Computed values

Q: What does HSE06 give for As on Si's site next to vanadium (V, which isn't a vacancy) on Si's site in 4H-SiC [P63mc] (4H polytype, charge +1, spin 1/2, on the hexagonal site of Si and the quasi-cubic site of Si, about Cs symmetry, nucleus: V with 4 C at 1.94 to 2.02 Å, part of the defect and with the most spin) (remark: transition-metal guests' couplings missed their lab check; the orbital term is left out, and may be large)?
A: The weakest principal component of the vanadium-51 hyperfine coupling is -94.3 MHz, the A(⁵¹V) principal value (second largest in magnitude) is 107 MHz, the A(⁵¹V) principal value (largest in magnitude) is -211 MHz and the core-polarization contribution to the isotropic ⁵¹V hyperfine coupling constant is -250 MHz.